Calculated properties

At the r2SCAN meta-GGA level, double perovskite barium lutetium tantalate shows a net magnetic moment μ of 0.00 μB per atom. According to r2SCAN meta-GGA, lanthanum magnesium titanate (La2MgTiO6) [Pmma, #51] has a net magnetic moment μ of 0.00 μB per atom. At the optB86b-vdW level, Sr2LaP2 [P-3m1] shows a net magnetic moment μ of 0.00 μB per atom. According to r2SCAN meta-GGA, Mg2BaN2 [P-3m1, #164] has a net magnetic moment μ of 0.00 μB per atom. According to r2SCAN meta-GGA, Y5GaAl2Si7 [P-6m2] has a net magnetic moment μ of 0.00 μB per atom. According to r2SCAN meta-GGA, PbSr2B6S12 [Cc, #9] has a net magnetic moment μ of 0.00 μB per atom. According to r2SCAN meta-GGA, SnHfB [P-6m2, #187] has a net magnetic moment μ of 0.00 μB per atom. According to DFT-LDA, CuYOSe [P4/nmm, #129] has a net magnetic moment μ of 0.00 μB per atom. At the r2SCAN meta-GGA level, Be3Tc [P6_3/mmc, #194] shows a net magnetic moment μ of 0.10 μB per atom. At the r2SCAN+rVV10 level, ZnGaBiTe [R3m] shows a net magnetic moment μ of 0.00 μB per atom. According to DFT (PBEsol), ReHfP [P-62m, #189] has a net magnetic moment μ of 0.00 μB per atom. At the r2SCAN+rVV10 level, Bi2GeSe4 [R3m, #160] shows a net magnetic moment μ of 0.00 μB per atom. According to DFT (PBE), IrNiLuB [C2, #5] has a net magnetic moment μ of 0.00 μB per atom. At the r2SCAN+rVV10 level, sodium peroxide (Na2O2) [Cmce, #64] shows a net magnetic moment μ of 0.00 μB per atom. According to r2SCAN meta-GGA, CsZn(CO3)F [P3] has a net magnetic moment μ of 0.00 μB per atom. At the r2SCAN meta-GGA level, IrCu2O3 [C2/m, #12] shows a net magnetic moment μ of 0.17 μB per atom.